First-principles data

Compound; Space group; Functional; Remark; Lowest optical phonon at the zone centre (negative if imaginary) [cm⁻¹]; Mean lattice thermal conductivity at 300 K [W/(m K)]; Lattice thermal conductivity across the c axis at 300 K [W/(m K)]; Lattice thermal conductivity along the c axis at 300 K [W/(m K)]; Mean lattice thermal conductivity at 300 K with a single isotope of each element [W/(m K)]
Ge9Sn5; R3m; PET-OMAD-S (machine-learned potential); "metallic, and in good metals electrons carry most of the heat; the lattice part leaves out scattering by electrons, so may be too high"; 23.90; 9.719; 10.85; 7.463; 10.27